MgZn4HgO6 in C2 was studied in MACE-MPA-0 (machine-learned potential), where its energy of formation equals -1.41 eV/atom.
Within LDA, Co2FeSi in Fm-3m (-3.6% axial strain in the [001] direction) is found to have a net moment of 1.14 μB/atom. As measured, unstrained Co2FeSi (Fm-3m) has a saturation moment per atom of 1.49 μB (bulk).
In4Al2NSb3As2 in Pm was studied in PBEsol, where its shear modulus (Hill average) equals 25.15 GPa, its Young's modulus (Hill average) equals 65.72 GPa, its highest zone-centre vibration of the computed cell equals 487.4 cm⁻¹, its energy of mixing from In4Al2NSb5 and In4Al2NAs5 in the Pm structure equals -2.400 meV/atom, its Poisson's ratio (Hill average) equals 0.307 and its longitudinal speed of sound in a polycrystal equals 4.079 km/s.
Within TASK, Al3B2P5 in R3m is found to have a theoretical band gap of 1.61 eV.
Within HSE06, Ti2Rh in I4/mmm (-3.6% (001) biaxial strain, out-of-plane dimension fixed) is found to have a lowest optical phonon at the zone centre (negative if imaginary) of 202.5 cm⁻¹.
Tl3IBr2 in Immm was studied in DD-RSH-CAM, where its theoretical band gap equals 3.21 eV.
Cd2Be4S3Se3 in P3m1 was studied in LDA, where its hole mass (harmonic mean over directions) equals 0.588 m_e.
Within PBEsol, RhNi2AgAl4 in P4/mmm is found to have a lowest optical phonon at the zone centre (negative if imaginary) of 99.53 cm⁻¹, a resistivity from phonons at 300 K (in the basal plane) of 12.21 μΩ cm, a resistivity from phonons at 300 K (along c) of 13.38 μΩ cm, an electron-phonon coupling constant λ of 0.490 and an electrons' mean free path at 300 K of 9.876 nm.
Within SevenNet-l3i5 (machine-learned potential), Mo3Ge2Si4 in C222 is found to have an energy of formation of -0.35 eV/atom.
Mg2SSe in P3m1 was studied in HSE06, where its theoretical band gap equals 3.88 eV.
ScAlN2 in Pmmn (+1.5% axial strain in the [100] direction) was studied in DD-RSH-CAM, where its theoretical smallest direct gap equals 2.360 eV.
Within PBEsol, Rb3GaF6 in P-1 is found to have a shear modulus (Hill average) of 6.98 GPa, a Young's modulus (Hill average) of 19.66 GPa, a Poisson's ratio (Hill average) of 0.408, a longitudinal speed of sound in a polycrystal of 3.330 km/s, a transverse speed of sound in a polycrystal of 1.313 km/s and an elastic Debye temperature of 168.9 K.